Relaxed structures from a DFT study of F on Te's site in free-standing monolayer GaTe

They can include metastable forms and reference structures, such as a clean host or a free molecule. Learned potentials proposed many of the starting structures, and made any amorphous part.

A slab (FGa72Te71, net moment 1 μB), relaxed in HSE06:
144
Lattice="24.5458 0 0 -12.2729 21.2573 0 0 0 21" pbc="T T F"
Te -0.051 2.392 7.927
Te 4.109 2.343 8.04
Te 20.406 2.357 7.999
Te -2.066 5.95 8
Te -10.202 20.071 8.04
Te 8.181 2.358 8.083
Te 12.262 2.362 8.084
Te 16.342 2.366 8.073
Te 2.032 5.894 8.079
Te 6.124 5.905 8.102
Te 10.211 5.909 8.099
Te 14.296 5.913 8.082
Te 18.386 5.919 8.057
Te 0.002 9.446 8.082
Te 4.085 9.429 8.125
Te -4.105 9.464 8.074
Te 8.169 9.451 8.118
Te 12.254 9.458 8.103
Te 16.345 9.463 8.082
Te -6.142 13 8.084
Te -2.038 12.986 8.09
Te 2.055 12.984 8.103
Te 6.14 12.988 8.131
Te 10.218 12.999 8.118
Te 14.306 13.002 8.099
Te -8.179 16.535 8.082
Te -4.076 16.523 8.083
Te 0.014 16.526 8.095
Te 4.101 16.528 8.103
Te 8.195 16.548 8.124
Te 12.266 16.543 8.101
Te -6.109 20.06 8.063
Te -2.029 20.069 8.083
Te 2.053 20.072 8.09
Te 6.138 20.075 8.081
Te 10.23 20.093 8.079
Ga 0.023 0.074 9.209
Ga 1.994 3.486 9.21
Ga 12.283 0 9.338
Ga 16.37 0.008 9.334
Ga 20.447 0.035 9.316
Ga 6.13 3.534 9.328
Ga 10.222 3.542 9.342
Ga 14.305 3.549 9.333
Ga 18.4 3.551 9.303
Ga 22.446 3.574 9.257
Ga -0.034 7.074 9.316
Ga 12.259 7.092 9.347
Ga 16.348 7.095 9.325
Ga 20.443 7.089 9.303
Ga -2.049 10.619 9.334
Ga 14.306 10.638 9.347
Ga 18.398 10.637 9.334
Ga -8.184 14.177 9.341
Ga -4.086 14.163 9.339
Ga 0.006 14.164 9.349
Ga -10.223 17.724 9.327
Ga -6.122 17.705 9.328
Ga -2.034 17.708 9.339
Ga 2.055 17.713 9.349
Ga -8.157 21.243 9.301
Ga -4.076 21.25 9.328
Ga 4.067 7.057 9.363
Ga 8.168 7.085 9.359
Ga 2.035 10.622 9.357
Ga 6.125 10.621 9.379
Ga 10.215 10.636 9.366
Ga 4.089 14.173 9.366
Ga 8.182 14.186 9.378
Ga 12.267 14.184 9.359
Ga 6.136 17.727 9.356
Ga 10.24 17.75 9.362
Ga 0.17 0.097 11.662
Ga 2.047 3.347 11.663
Ga -1.974 3.5 11.743
Ga 12.29 0.001 11.791
Ga 16.383 0.014 11.787
Ga 20.474 0.068 11.769
Ga 6.135 3.53 11.782
Ga 10.223 3.54 11.794
Ga 14.31 3.548 11.786
Ga 18.412 3.556 11.757
Ga -0.05 7.035 11.77
Ga 4.027 6.995 11.817
Ga 8.161 7.081 11.812
Ga 12.258 7.09 11.8
Ga 16.348 7.095 11.777
Ga 20.445 7.076 11.758
Ga -2.047 10.605 11.788
Ga 2.029 10.606 11.808
Ga 6.114 10.606 11.832
Ga 10.214 10.636 11.819
Ga 14.307 10.639 11.8
Ga 18.401 10.634 11.786
Ga -8.182 14.177 11.794
Ga -4.083 14.157 11.791
Ga 0.006 14.159 11.802
Ga 4.089 14.172 11.819
Ga 8.19 14.203 11.832
Ga 12.267 14.192 11.812
Ga -10.217 17.721 11.781
Ga -6.115 17.698 11.78
Ga -2.031 17.706 11.791
Ga 2.059 17.715 11.802
Ga 6.147 17.74 11.807
Ga 10.273 17.815 11.816
Ga -8.126 21.225 11.755
Ga -4.067 21.247 11.78
F 0.751 1.929 12.237
Te 4.087 2.319 13.016
Te 8.176 2.348 13.038
Te 12.269 2.362 13.044
Te 16.364 2.378 13.025
Te 20.458 2.409 13.016
Te 1.939 5.712 12.988
Te -2.084 5.876 13.016
Te 14.309 5.91 13.039
Te 18.396 5.913 13.012
Te -4.105 9.439 13.025
Te -0.01 9.398 13.036
Te 16.355 9.453 13.039
Te -6.139 12.994 13.044
Te -2.041 12.969 13.043
Te -8.174 16.545 13.037
Te -4.077 16.521 13.041
Te 0.011 16.527 13.048
Te -10.192 20.102 13.015
Te -6.104 20.058 13.033
Te -2.027 20.071 13.041
Te 2.066 20.083 13.043
Te 6.174 20.109 13.035
Te 10.341 20.265 12.987
Te 6.114 5.875 13.056
Te 10.214 5.899 13.053
Te 4.052 9.384 13.058
Te 8.172 9.44 13.073
Te 12.265 9.452 13.057
Te 2.045 12.974 13.061
Te 6.135 12.992 13.069
Te 10.229 13.004 13.073
Te 14.316 13.005 13.052
Te 4.105 16.543 13.061
Te 8.217 16.599 13.057
Te 12.287 16.568 13.055

A slab (FGa72Te71, charge -1), relaxed in HSE06:
144
Lattice="24.5458 0 0 -12.2729 21.2573 0 0 0 21" pbc="T T F"
Te 20.399 2.354 7.94
Te -2.067 5.958 7.94
Te -0.097 2.417 7.971
Te 18.395 5.913 8.04
Te 4.088 2.348 8.064
Te 8.172 2.36 8.076
Te 12.254 2.363 8.068
Te 16.336 2.368 8.059
Te 2.018 5.881 8.105
Te 6.112 5.906 8.103
Te 10.204 5.911 8.089
Te 14.295 5.913 8.063
Te 0.003 9.44 8.082
Te 4.078 9.424 8.127
Te -4.11 9.469 8.059
Te 8.163 9.452 8.112
Te 12.25 9.46 8.09
Te 16.345 9.463 8.063
Te -6.146 13.006 8.067
Te -2.039 12.988 8.078
Te 2.053 12.985 8.097
Te 6.137 12.99 8.129
Te 10.214 13.003 8.111
Te 14.302 13.007 8.089
Te -8.185 16.543 8.075
Te -4.081 16.527 8.075
Te 0.011 16.527 8.086
Te 4.1 16.53 8.097
Te 8.196 16.556 8.126
Te 12.26 16.553 8.102
Te -10.216 20.085 8.062
Te -6.12 20.067 8.068
Te -2.035 20.072 8.075
Te 2.052 20.073 8.078
Te 6.145 20.078 8.082
Te 10.235 20.111 8.103
Ga 0.015 0.123 9.242
Ga 1.944 3.468 9.244
Ga 12.282 0.003 9.324
Ga 16.374 0.013 9.32
Ga 20.445 0.084 9.313
Ga 6.117 3.532 9.329
Ga 10.216 3.54 9.327
Ga 14.306 3.546 9.314
Ga 18.429 3.531 9.275
Ga -4.071 7.075 9.275
Ga -0.078 7.053 9.315
Ga 12.261 7.089 9.329
Ga 16.361 7.087 9.3
Ga -2.052 10.614 9.32
Ga 14.309 10.636 9.329
Ga 18.4 10.638 9.314
Ga -8.184 14.182 9.326
Ga -4.089 14.163 9.324
Ga 0.002 14.164 9.338
Ga 12.264 14.192 9.35
Ga -10.227 17.736 9.328
Ga -6.128 17.709 9.322
Ga -2.037 17.71 9.327
Ga 2.054 17.717 9.338
Ga -8.17 21.25 9.318
Ga -4.082 21.253 9.322
Ga 4.047 7.049 9.369
Ga 8.159 7.082 9.35
Ga 2.024 10.62 9.353
Ga 6.116 10.62 9.373
Ga 10.212 10.637 9.354
Ga 4.083 14.176 9.359
Ga 8.179 14.194 9.372
Ga 6.134 17.737 9.352
Ga 10.238 17.77 9.369
Ga 22.331 3.641 9.464
Ga 0.168 0.107 11.698
Ga 2.027 3.342 11.7
Ga 18.471 3.535 11.733
Ga -4.054 7.038 11.733
Ga 12.293 0.003 11.777
Ga 16.39 0.022 11.773
Ga 20.477 0.121 11.774
Ga 6.141 3.529 11.781
Ga 10.228 3.537 11.779
Ga 14.321 3.543 11.765
Ga -0.094 7.009 11.775
Ga 4.01 6.991 11.824
Ga 8.156 7.08 11.803
Ga 12.265 7.087 11.781
Ga 16.365 7.085 11.751
Ga -6.136 10.627 11.765
Ga -2.051 10.596 11.773
Ga 2.019 10.605 11.803
Ga 6.106 10.606 11.826
Ga 10.213 10.636 11.806
Ga 14.313 10.635 11.781
Ga -8.176 14.173 11.779
Ga -4.084 14.153 11.777
Ga 0.002 14.159 11.791
Ga 4.083 14.176 11.812
Ga 8.186 14.208 11.826
Ga 12.265 14.196 11.802
Ga -10.212 17.714 11.78
Ga -6.117 17.699 11.774
Ga -2.033 17.707 11.78
Ga 2.058 17.72 11.791
Ga 6.144 17.75 11.802
Ga 10.269 17.831 11.823
Ga -8.134 21.23 11.775
Ga -4.068 21.248 11.775
Ga -1.59 3.286 11.946
F 0.963 1.8 12.388
Te 4.117 2.328 13.025
Te 8.189 2.35 13.03
Te 12.274 2.364 13.027
Te 16.377 2.388 12.993
Te 20.474 2.427 13.029
Te 1.932 5.725 13
Te -2.094 5.861 13.032
Te 10.217 5.9 13.033
Te 14.315 5.91 13.014
Te 18.407 5.906 12.973
Te -4.108 9.425 12.993
Te -0.014 9.398 13.021
Te 16.358 9.448 13.013
Te 12.267 9.451 13.036
Te -6.138 12.988 13.027
Te -2.044 12.968 13.027
Te 14.318 13.001 13.033
Te -8.167 16.531 13.03
Te -4.076 16.517 13.026
Te 0.009 16.529 13.033
Te 12.285 16.564 13.05
Te -10.183 20.067 13.025
Te -6.096 20.053 13.031
Te -2.024 20.071 13.026
Te 2.067 20.087 13.027
Te 6.174 20.115 13.02
Te 10.328 20.263 12.999
Te 6.115 5.879 13.051
Te 4.049 9.391 13.053
Te 8.172 9.441 13.06
Te 2.041 12.978 13.052
Te 6.131 12.994 13.059
Te 10.228 13.002 13.06
Te 4.1 16.545 13.052
Te 8.211 16.598 13.053

A slab (FGa72Te71, charge -1), relaxed in HSE06:
144
Lattice="24.5458 0 0 -12.2729 21.2573 0 0 0 21" pbc="T T F"
Te -0.07 2.351 7.896
Te 20.415 2.361 7.929
Te -2.055 6.006 7.919
Te 18.382 5.917 8.009
Te -4.109 9.503 8.009
Te 16.336 9.456 8.041
Te -6.145 13.018 8.035
Te 6.15 20.076 8.049
Te 10.25 20.052 8.038
Te 8.137 2.361 8.138
Te 12.251 2.367 8.105
Te 16.351 2.373 8.061
Te 1.986 5.844 8.139
Te 10.178 5.89 8.127
Te 14.279 5.902 8.07
Te 4.063 9.397 8.138
Te 8.144 9.416 8.13
Te 12.235 9.434 8.091
Te 0.004 9.474 8.058
Te -2.037 13.021 8.055
Te 2.059 12.998 8.089
Te 6.125 12.961 8.121
Te 10.205 12.967 8.098
Te 14.301 12.985 8.064
Te -8.173 16.539 8.058
Te 0.017 16.55 8.083
Te 4.107 16.537 8.09
Te 8.187 16.516 8.093
Te 12.271 16.516 8.07
Te -4.08 16.555 8.069
Te -10.189 20.067 8.054
Te -6.13 20.093 8.097
Te -2.042 20.092 8.103
Te 2.055 20.086 8.08
Te 4.012 2.371 8.228
Te 6.086 5.863 8.156
Ga 0.018 0.059 9.216
Ga 22.432 3.62 9.175
Ga -4.098 7.117 9.219
Ga 12.284 0.004 9.347
Ga 16.387 0.011 9.31
Ga 20.485 0.036 9.251
Ga 14.314 3.543 9.33
Ga 18.438 3.546 9.261
Ga -0.046 7.103 9.319
Ga 12.239 7.071 9.345
Ga 16.346 7.086 9.284
Ga -2.052 10.648 9.286
Ga 2.03 10.634 9.347
Ga 14.296 10.621 9.313
Ga 18.39 10.652 9.275
Ga -4.094 14.186 9.299
Ga 0.008 14.184 9.326
Ga 12.26 14.16 9.325
Ga 16.356 14.178 9.3
Ga -10.224 17.714 9.307
Ga -6.133 17.727 9.326
Ga -2.035 17.725 9.334
Ga 2.063 17.728 9.335
Ga 6.153 17.731 9.328
Ga 10.238 17.717 9.323
Ga 8.178 -0.001 9.378
Ga 10.195 3.525 9.377
Ga 4.016 7.02 9.396
Ga 8.124 7.053 9.392
Ga 6.098 10.594 9.382
Ga 10.194 10.607 9.357
Ga 4.093 14.179 9.352
Ga 8.171 14.159 9.355
Ga -8.18 21.232 9.409
Ga 1.882 3.462 9.452
Ga 6.097 3.518 9.464
Ga -1.763 3.755 11.61
Ga 20.555 0.074 11.704
Ga 0.778 3.519 11.685
Ga 18.564 3.555 11.717
Ga -4.12 7.146 11.671
Ga 16.353 7.081 11.735
Ga -2.058 10.657 11.74
Ga 18.389 10.655 11.725
Ga -12.09 21.177 11.674
Ga 12.307 0.004 11.799
Ga 16.425 0.023 11.762
Ga 10.213 3.514 11.831
Ga 14.368 3.544 11.782
Ga 3.958 6.941 11.848
Ga 8.107 7.042 11.845
Ga -0.051 7.145 11.785
Ga 12.243 7.067 11.797
Ga 2.034 10.638 11.799
Ga 6.085 10.579 11.836
Ga 10.194 10.606 11.81
Ga 14.301 10.617 11.765
Ga -4.09 14.183 11.752
Ga 0.013 14.185 11.779
Ga 4.101 14.191 11.804
Ga 8.178 14.171 11.809
Ga 12.262 14.157 11.778
Ga 16.364 14.166 11.751
Ga -10.195 17.677 11.759
Ga -6.117 17.723 11.779
Ga -2.024 17.722 11.787
Ga 2.078 17.735 11.788
Ga 10.273 17.745 11.778
Ga 6.179 17.758 11.781
Ga -4.082 21.252 11.833
Ga 4.124 0.047 11.863
Ga 6.021 3.451 11.916
F 0.616 1.623 12.445
Te 20.725 2.452 12.887
Te 18.425 5.924 12.95
Te 3.956 2.349 13.04
Te 12.32 2.366 13.044
Te 16.479 2.393 12.984
Te 1.841 5.756 13.017
Te 14.324 5.91 13.021
Te -2.137 6.01 12.976
Te 12.264 9.438 13.037
Te 16.364 9.445 12.989
Te -4.121 9.484 12.964
Te -0.036 9.502 13.03
Te -6.14 12.996 12.999
Te -2.051 13.009 13.006
Te 2.052 13.01 13.044
Te 10.224 12.978 13.048
Te 14.321 12.98 13.012
Te -8.16 16.505 13.015
Te -4.074 16.527 13.021
Te 0.028 16.545 13.032
Te 12.292 16.518 13.021
Te 4.132 16.568 13.037
Te 8.215 16.561 13.031
Te -10.175 19.992 13.043
Te 2.107 20.1 13.031
Te 6.234 20.143 12.99
Te 10.324 20.158 12.967
Te 8.187 2.339 13.098
Te 6.065 5.863 13.104
Te 10.204 5.89 13.064
Te 4.021 9.376 13.056
Te 8.154 9.424 13.076
Te 6.126 12.979 13.056
Te -6.107 20.04 13.072
Te -2.005 20.071 13.051

A slab (FGa72Te71, charge +1), relaxed in rev-vdW-DF2:
144
Lattice="24.6431 0 0 -12.3216 21.3416 0 0 0 21" pbc="T T F"
Te 0 2.37 7.863
Te 4.149 2.348 8.008
Te 20.485 2.368 8.019
Te 2.059 5.931 8.038
Te -2.076 5.974 8.018
Te -10.227 20.131 8.009
Te -6.12 20.132 8.045
Te 10.268 20.149 8.04
Te 8.227 2.366 8.08
Te 12.32 2.371 8.096
Te 16.411 2.372 8.08
Te 6.164 5.93 8.089
Te 10.261 5.931 8.104
Te 14.356 5.935 8.098
Te 18.451 5.946 8.071
Te -4.117 9.5 8.079
Te 0.005 9.499 8.06
Te 4.111 9.473 8.113
Te 8.211 9.488 8.117
Te 12.31 9.491 8.113
Te 16.413 9.498 8.098
Te -6.161 13.043 8.096
Te -2.044 13.038 8.092
Te 2.066 13.038 8.1
Te 6.169 13.038 8.127
Te 10.264 13.044 8.117
Te 14.369 13.047 8.104
Te -8.204 16.59 8.08
Te -4.087 16.584 8.083
Te 0.016 16.59 8.096
Te 4.118 16.59 8.101
Te 8.227 16.602 8.114
Te 12.321 16.595 8.09
Te -2.03 20.146 8.083
Te 6.151 20.144 8.062
Te 2.062 20.15 8.093
Ga -2.026 3.541 9.117
Ga 0.032 0.032 9.184
Ga 2.042 3.513 9.182
Ga 6.17 3.551 9.342
Ga 18.453 3.575 9.334
Ga 0.001 7.125 9.306
Ga 20.506 7.13 9.334
Ga -10.259 17.78 9.343
Ga -8.175 21.318 9.298
Ga 8.205 21.335 9.308
Ga 16.434 -0.001 9.362
Ga 10.269 3.558 9.377
Ga 14.364 3.564 9.375
Ga 4.104 7.094 9.369
Ga 8.212 7.115 9.386
Ga 12.307 7.12 9.388
Ga 16.4 7.13 9.371
Ga -2.05 10.667 9.361
Ga 2.055 10.669 9.374
Ga 6.16 10.665 9.403
Ga 10.261 10.675 9.4
Ga 14.362 10.68 9.388
Ga 18.47 10.677 9.375
Ga -8.215 14.227 9.376
Ga -4.099 14.22 9.372
Ga 0.01 14.221 9.377
Ga 4.111 14.225 9.393
Ga 8.219 14.232 9.404
Ga 12.319 14.229 9.387
Ga -6.141 17.772 9.351
Ga -2.04 17.776 9.369
Ga 2.065 17.779 9.378
Ga 6.163 17.785 9.376
Ga 10.284 17.797 9.371
Ga -4.086 21.331 9.351
Ga 0.011 21.338 9.373
Ga 0.152 0.103 11.645
Ga 2.042 3.376 11.643
Ga 22.307 3.72 11.568
Ga 16.446 0 11.82
Ga 20.549 0.008 11.76
Ga 6.15 3.548 11.801
Ga 10.26 3.556 11.834
Ga 14.364 3.565 11.833
Ga 18.435 3.596 11.794
Ga 4.062 7.029 11.829
Ga 0 7.099 11.758
Ga 8.2 7.11 11.844
Ga 12.302 7.12 11.846
Ga 16.393 7.135 11.829
Ga 20.479 7.135 11.794
Ga -2.045 10.656 11.819
Ga 2.052 10.654 11.831
Ga 14.36 10.685 11.846
Ga 18.47 10.676 11.832
Ga -8.218 14.235 11.834
Ga -4.097 14.216 11.829
Ga 0.012 14.217 11.835
Ga 12.317 14.242 11.844
Ga -10.266 17.798 11.802
Ga -6.138 17.77 11.808
Ga -2.038 17.776 11.826
Ga 2.069 17.78 11.836
Ga 6.174 17.795 11.833
Ga 10.319 17.866 11.831
Ga -8.154 21.306 11.755
Ga -4.083 21.329 11.808
Ga 0.015 21.338 11.829
Ga 6.147 10.648 11.862
Ga 10.258 10.677 11.857
Ga 4.113 14.225 11.85
Ga 8.228 14.251 11.863
F 0.496 2.086 12.122
Te 4.061 2.325 13.041
Te 20.566 2.39 13.04
Te 1.945 5.734 13.015
Te -2.055 5.894 13.039
Te -10.25 20.219 13.041
Te 10.383 20.347 13.017
Te 8.193 2.356 13.093
Te 12.318 2.367 13.113
Te 16.437 2.374 13.103
Te 6.136 5.896 13.107
Te 10.251 5.921 13.123
Te 14.362 5.931 13.119
Te 18.462 5.94 13.098
Te -0.001 9.434 13.092
Te 4.071 9.417 13.11
Te -4.105 9.476 13.102
Te 8.206 9.474 13.137
Te 12.315 9.489 13.13
Te 16.42 9.495 13.119
Te -6.159 13.047 13.112
Te -2.044 13.02 13.107
Te 2.058 13.022 13.12
Te 6.164 13.04 13.13
Te 10.273 13.055 13.137
Te 14.374 13.06 13.123
Te -8.212 16.625 13.093
Te -4.095 16.589 13.103
Te 0.013 16.591 13.112
Te 4.127 16.605 13.121
Te 12.338 16.636 13.109
Te 8.256 16.664 13.111
Te -6.139 20.143 13.083
Te -2.039 20.15 13.104
Te 2.077 20.158 13.108
Te 6.204 20.183 13.094

A slab (FGa72Te71, net moment 1 μB), relaxed in rev-vdW-DF2:
144
Lattice="24.6431 0 0 -12.3216 21.3416 0 0 0 21" pbc="T T F"
Te -0.038 2.393 7.885
Te 4.132 2.353 8.011
Te 20.489 2.363 7.995
Te -2.069 5.974 7.995
Te -10.239 20.143 8.01
Te -6.129 20.138 8.04
Te 8.218 2.369 8.067
Te 12.315 2.372 8.075
Te 16.413 2.375 8.066
Te 2.043 5.927 8.055
Te 6.153 5.931 8.083
Te 10.257 5.932 8.087
Te 14.358 5.935 8.075
Te 18.464 5.939 8.053
Te -4.118 9.497 8.067
Te 0.004 9.486 8.067
Te 4.103 9.47 8.109
Te 8.206 9.488 8.103
Te 12.308 9.493 8.092
Te 16.415 9.497 8.075
Te -6.164 13.047 8.075
Te -2.046 13.036 8.079
Te 2.064 13.037 8.09
Te 6.165 13.039 8.115
Te 10.261 13.048 8.102
Te 14.366 13.05 8.086
Te -8.21 16.597 8.066
Te -4.091 16.586 8.069
Te 0.014 16.591 8.083
Te 4.117 16.593 8.089
Te 8.226 16.61 8.108
Te 12.316 16.604 8.081
Te -2.035 20.149 8.069
Te 2.063 20.152 8.079
Te 6.162 20.153 8.065
Te 10.264 20.166 8.055
Ga 0.025 0.068 9.196
Ga 2.006 3.502 9.197
Ga 16.438 0.005 9.349
Ga 20.527 0.028 9.33
Ga 6.156 3.549 9.334
Ga 18.479 3.563 9.322
Ga 22.563 3.573 9.264
Ga -0.028 7.108 9.33
Ga 16.417 7.121 9.345
Ga 20.529 7.114 9.323
Ga -2.054 10.661 9.35
Ga -10.263 17.793 9.332
Ga -6.146 17.775 9.336
Ga -8.188 21.327 9.297
Ga -4.091 21.334 9.336
Ga 12.332 0 9.353
Ga 10.265 3.555 9.356
Ga 14.367 3.561 9.353
Ga 4.087 7.087 9.369
Ga 8.205 7.112 9.37
Ga 12.312 7.118 9.363
Ga 2.044 10.666 9.368
Ga 6.152 10.664 9.389
Ga 10.26 10.676 9.378
Ga 14.367 10.677 9.363
Ga 18.475 10.676 9.353
Ga -8.214 14.231 9.355
Ga -4.102 14.218 9.353
Ga 0.006 14.22 9.363
Ga 4.106 14.228 9.378
Ga 8.216 14.239 9.388
Ga 12.318 14.237 9.369
Ga -2.043 17.778 9.351
Ga 2.063 17.783 9.362
Ga 6.16 17.796 9.367
Ga 10.281 17.815 9.368
Ga 0.148 0.098 11.658
Ga 2.04 3.381 11.659
Ga 12.338 0 11.81
Ga 16.45 0.01 11.807
Ga 20.551 0.059 11.788
Ga -1.924 3.484 11.773
Ga 6.15 3.544 11.792
Ga 10.262 3.553 11.813
Ga 14.371 3.558 11.81
Ga 18.497 3.568 11.781
Ga 4.045 7.027 11.829
Ga -0.043 7.072 11.789
Ga 8.196 7.108 11.827
Ga 12.309 7.116 11.82
Ga 16.415 7.122 11.801
Ga 20.534 7.096 11.782
Ga -2.052 10.648 11.808
Ga 6.141 10.648 11.847
Ga -6.164 10.673 11.81
Ga 2.04 10.651 11.824
Ga 10.258 10.677 11.836
Ga 14.367 10.68 11.82
Ga -8.214 14.235 11.812
Ga -4.1 14.214 11.81
Ga 0.007 14.216 11.82
Ga 4.107 14.228 11.835
Ga 12.317 14.246 11.826
Ga 8.224 14.256 11.847
Ga -10.263 17.799 11.791
Ga -6.141 17.771 11.792
Ga -2.041 17.777 11.808
Ga 2.067 17.785 11.819
Ga 6.171 17.807 11.823
Ga 10.313 17.881 11.827
Ga -8.163 21.311 11.756
Ga -4.085 21.332 11.793
F 0.651 1.996 12.241
Te 4.08 2.329 13.04
Te 1.952 5.741 13.028
Te -10.245 20.198 13.04
Te 10.38 20.338 13.026
Te 8.2 2.357 13.076
Te 12.317 2.37 13.09
Te 16.44 2.384 13.072
Te 20.561 2.411 13.061
Te -2.076 5.889 13.062
Te 6.137 5.898 13.093
Te 10.255 5.922 13.096
Te 14.368 5.931 13.087
Te 18.474 5.933 13.062
Te -0.006 9.44 13.084
Te 4.071 9.423 13.097
Te -4.113 9.47 13.072
Te 8.206 9.476 13.115
Te 12.316 9.488 13.102
Te 16.422 9.489 13.088
Te -6.162 13.047 13.091
Te -2.049 13.022 13.088
Te 2.055 13.027 13.105
Te 6.161 13.042 13.111
Te 10.272 13.054 13.114
Te 14.374 13.057 13.096
Te -8.21 16.618 13.075
Te -4.096 16.589 13.082
Te 0.01 16.593 13.091
Te 4.121 16.606 13.104
Te 12.336 16.634 13.092
Te 8.25 16.662 13.096
Te -6.135 20.141 13.067
Te -2.039 20.152 13.082
Te 2.074 20.162 13.087
Te 6.197 20.184 13.083

A slab (FGa72Te71, charge -1), relaxed in rev-vdW-DF2:
144
Lattice="24.6431 0 0 -12.3216 21.3416 0 0 0 21" pbc="T T F"
Te -0.038 2.322 7.895
Te 20.563 2.384 8.031
Te -2.033 5.976 7.986
Te -4.107 9.501 8.039
Te -6.159 13.037 8.039
Te 14.366 13.009 8.048
Te -8.207 16.573 8.034
Te 12.309 16.556 8.039
Te -10.254 20.105 7.993
Te 10.261 20.113 8.003
Te 4.023 2.372 8.109
Te 8.158 2.38 8.117
Te 12.301 2.381 8.116
Te 16.44 2.384 8.096
Te 1.999 5.919 8.071
Te 6.11 5.906 8.099
Te 10.232 5.91 8.107
Te 14.36 5.914 8.089
Te 18.486 5.92 8.053
Te -0.003 9.523 8.053
Te 4.079 9.472 8.084
Te 8.181 9.455 8.089
Te 12.299 9.455 8.078
Te 16.422 9.466 8.057
Te 6.143 13.029 8.076
Te 10.245 13.006 8.063
Te -2.057 13.077 8.053
Te 2.054 13.072 8.067
Te -4.113 16.621 8.064
Te 0 16.629 8.075
Te 4.11 16.621 8.076
Te 8.203 16.578 8.062
Te -6.176 20.168 8.062
Te -2.064 20.179 8.085
Te 2.054 20.179 8.082
Te 6.17 20.17 8.057
Ga 0.005 0.002 9.218
Ga 20.572 0.015 9.306
Ga 18.538 3.547 9.342
Ga -2.008 3.589 9.329
Ga -4.079 7.11 9.293
Ga -0.025 7.147 9.347
Ga 16.437 7.094 9.339
Ga 14.366 10.643 9.334
Ga -2.059 10.697 9.32
Ga 2.039 10.696 9.343
Ga 18.482 10.666 9.319
Ga -4.12 14.244 9.326
Ga 4.106 14.248 9.349
Ga 8.202 14.211 9.343
Ga 12.309 14.193 9.322
Ga 16.425 14.207 9.314
Ga -0.004 14.253 9.341
Ga -6.182 17.798 9.329
Ga -2.062 17.806 9.35
Ga 6.174 17.806 9.341
Ga 10.268 17.772 9.316
Ga 14.371 17.756 9.294
Ga -8.257 21.325 9.344
Ga 8.186 0 9.367
Ga 12.316 0.003 9.372
Ga 16.446 0.006 9.354
Ga 1.912 3.519 9.397
Ga 6.069 3.536 9.398
Ga 10.223 3.542 9.39
Ga 14.38 3.548 9.376
Ga 4.039 7.086 9.36
Ga 8.161 7.084 9.374
Ga 12.3 7.088 9.365
Ga 10.241 10.64 9.351
Ga 6.128 10.655 9.359
Ga 2.057 17.808 9.354
Ga 14.39 17.704 11.75
Ga 12.412 21.151 11.676
Ga 4.028 0.027 11.803
Ga 8.173 0.008 11.824
Ga 12.322 0.008 11.828
Ga 16.475 0.019 11.81
Ga 20.638 0.057 11.764
Ga 1.204 3.528 11.807
Ga 10.196 3.538 11.849
Ga 14.418 3.547 11.835
Ga 18.685 3.549 11.801
Ga -1.464 3.688 11.768
Ga -4.077 7.124 11.75
Ga 4.007 7.07 11.818
Ga 8.146 7.074 11.832
Ga 12.301 7.084 11.823
Ga 16.448 7.086 11.796
Ga -0.016 7.202 11.817
Ga 10.239 10.636 11.808
Ga 14.37 10.637 11.791
Ga -6.158 10.667 11.774
Ga -2.064 10.717 11.777
Ga 2.045 10.716 11.799
Ga 6.123 10.655 11.816
Ga 8.206 14.217 11.799
Ga 12.309 14.183 11.777
Ga 16.432 14.193 11.769
Ga -4.124 14.254 11.783
Ga -0.003 14.261 11.798
Ga 4.114 14.264 11.805
Ga -6.189 17.811 11.788
Ga -2.063 17.813 11.807
Ga 2.065 17.818 11.812
Ga 6.195 17.83 11.799
Ga 10.286 17.772 11.775
Ga 5.92 3.519 11.855
F 0.366 1.493 12.493
Te 3.724 2.403 12.969
Te 20.889 2.441 12.955
Te -4.105 9.498 13.04
Te -8.21 16.548 13.049
Te 12.325 16.55 13.04
Te 10.324 20.146 13.041
Te 8.088 2.373 13.092
Te 12.316 2.379 13.096
Te 16.545 2.392 13.065
Te 1.948 5.919 13.091
Te 6.074 5.91 13.104
Te 10.231 5.92 13.105
Te 14.383 5.927 13.091
Te 18.53 5.932 13.053
Te -2.053 6.004 13.075
Te 4.061 9.475 13.077
Te 8.179 9.463 13.089
Te 12.31 9.467 13.079
Te 16.438 9.469 13.058
Te -0.016 9.574 13.077
Te -6.161 13.032 13.057
Te 6.149 13.043 13.08
Te 10.256 13.014 13.071
Te 14.375 13.014 13.053
Te -2.069 13.085 13.063
Te 2.056 13.09 13.078
Te -4.129 16.624 13.061
Te 0 16.631 13.077
Te 4.133 16.641 13.075
Te 8.23 16.596 13.062
Te -10.254 20.023 13.061
Te -6.214 20.175 13.074
Te -2.07 20.176 13.094
Te 2.081 20.186 13.09
Te 6.24 20.212 13.058
